Computed values

formula & case & method & remark & E$_{B}$(C 1s) (adsorbate-free surface E$_{vac}$ = 0, calibrated to one experimental line) [eV] \\
\hline
(101) surface of α-cristobalite SiO$_{2}$ with a single-silanol density of 4.9 nm⁻² & C atom (bonded to 3 H and Ga; one of 2 alike) of intact adsorbed GaMe2Cl, areal coverage of 0.61 per square nanometer & HSE06 ΔSCF on r2SCAN+rVV10 geometries & its lab check passed, but had no case like this & 289.34 \\
fluorinated (-111) face of monoclinic-phase HfO$_{2}$ carrying 18.3 fluorine atoms per square nanometer & C atom (bonded to 3 H and C; one of 4 alike) of intact adsorbed SiH3(NiPr2), areal coverage of 0.76 per square nanometer & HSE06 ΔSCF on r2SCAN+rVV10 geometries & its lab check passed, but had no case like this; the surface is metastable, as it has a lower form; a bond of the surface opens & 290.08 \\